First-principles data

We ran LAK on r²SCAN geometries on an In atom (neighbours O at 2.00, 2.05 and 2.23 Å; nearest metal In at 3.07 Å; 2.52 Å from the defect) with the most spin in its sphere at an O vacancy holding one H (charge 0; as H on metal; the missing O was bonded to 1 In and 3 Zn; nearest metals Zn at 1.9 Å, Zn at 2.1 Å, Zn at 2.3 Å, In at 2.5 Å and Ga at 3.7 Å) in a-InGaZnO4 model prepared by cooling at 270 K/ps (remark: not checked against measurements; a learned potential made the glass; the structure isn't a minimum in HSE06; the isotropic part lacks core polarization; this form is never the stable one in HSE06) and found that its isotropic hyperfine constant A_iso of ¹¹⁵In is 5618 MHz, its smallest-magnitude principal value of the ¹¹⁵In hyperfine tensor is 5505 MHz, its ¹¹⁵In hyperfine coupling tensor principal component (intermediate in magnitude) is 5511 MHz and its largest-magnitude principal value of the ¹¹⁵In hyperfine tensor is 5838 MHz.